First-principles data

| compound | case | method | Ge–H distance (bond broken in the reaction) [Å] | Mayer bond order (MBO) of the Ge–H bond cleaved during the reaction | r(Mo–Ge) for the bond made in the reaction [Å] | bond order (Mayer) of the Mo–Ge bond formed on going from reactants to products | r(Mo–H) for the bond made in the reaction [Å] | bond order (Mayer) of the Mo–H bond formed on going from reactants to products |
|---|---|---|---|---|---|---|---|---|
| reactant complex of the gas-phase oxidative addition MoCp2 + GeH4 → MoH(GeH3)Cp2 | spin multiplicity 3 | ωB97X-D3(BJ) | 1.53 | 0.96 | 4.28 | 0.03 | 3.85 | 0.00 |